Computed values

An ordered monolayer of the phosphonic acid C10H6F17O3P (R-PO(OH)2 → RPO3H* + ½ H2, R = 1H,1H,2H,2H-perfluorodecyl) on bare Cu(100) substrate (surface density 2.63 molecules per nm², 1 in each cell) was studied in optB88-vdW on rev-vdW-DF2 geometries (remark: not checked against measurements; noisy by about 0.05 eV), where its work function of the bare surface equals 4.83 eV.